Calculations on CF$_2$ on the unhydroxylated, clean rutile TiO$_2$(110) slab (molecular adsorption, coverage 0.87 nm⁻²) with rev-vdW-DF2//r2SCAN+rVV10 (remark: not checked against measurements; depends on the slab's thickness) yield an E$_{ad}$ (negative values indicate attraction to the surface) of -1.44 eV.